With r²SCAN, we obtain for the (001) facet of MgHf2O5 (#63) (10.4 Å slab) an average nearest-neighbour interatomic distance of 1.954 angstrom, an extent of the slab's atomic coordinates along the surface normal of 9.300 angstrom and a minimum nearest-neighbour distance of 1.831 angstrom.
Calculations on MgZnNa4Si2Se8 (Amm2) with SevenNet-l3i5+D3(BJ) (machine-learned potential) yield a heat of formation of -0.81 eV per atom.
With GGA-PBEsol, we obtain for CsLiTeBr4Cl2 (#5) a bulk elastic modulus of 12 GPa.
With GGA-PBEsol, we obtain for Ru3RhCo5 (#42) a N(E) within ~0.4 eV of E_F of 1.405 states/eV per atom, a spin polarization near the Fermi level of 0.05 %, a largest atomic spin magnetic moment of 0.750 Bohr magnetons and a formation energy referenced to the I4/mmm phases of Rh4Co5 and Ru4Co5 of 1.722 meV/atom.
With PET-OMat-S (machine-learned potential), we obtain for the (110) facet of Zr2CrZn (#123) (9.2 Å slab) a specific surface energy of 1.55 J m-2.
Calculations on a neutral interstitial H atom in Ca2InGaN2 (#99) (24 atoms per supercell, pure elements as reference) with r²SCAN+SOC (remark: doubtful: it includes the strain energy of another functional's geometry) yield a formation energy E_f of -0.37 eV.
With GGA-PBEsol, we obtain for MgGaAs (C2) an average volume per atom of 22.2 Å³/atom.
Calculations on the (100) surface of perovskite YGaO3 (Pnma) (5.5 Å film) with HISS yield a conduction band minimum below the vacuum level of 2.33 eV.
Calculations on ZrTi2Nb2N5 (#107) with PET-OMAD-S (machine-learned potential) yield a heat of formation of -1.63 eV per atom.
Calculations on the (11-20) facet of LiNbO2 (#160) (7.2 Å slab) with HSE yield an ionization potential of 3.44 eV.
Calculations on Pb4Sn2SeTe5 (#156) with HISS+SOC (remark: doubtful: the k-points may have missed a band edge, or a crossing of bands) yield a calculated largest energy gap near the Fermi level of 0.708 eV and a calculated E_gap (HOMO-LUMO) of 0.708 eV.
Calculations on the (110) facet of FeRh2In (#225) (8.7 Å slab) with r²SCAN yield a N(E) within ~0.2 eV of E_F of 0.472 states/eV per atom, a spin polarization near the Fermi level of -28.89 % and a largest atomic spin magnetic moment of 3.492 Bohr magnetons.